According to rev-vdW-DF2, MeSH adsorbed on bare NiSi(010), in the setting Pnma, whose b is the shortest axis (intact molecule, surface coverage 0.89 nm^-2) (remark: may include a relaxation of the slab itself; the thin slab distorts; the surface is metastable, as it has a lower form; at best metastable, as a reacted form is lower in r2SCAN+rVV10) has a shortest adsorbate–surface S–Ni distance of 2.28 Å.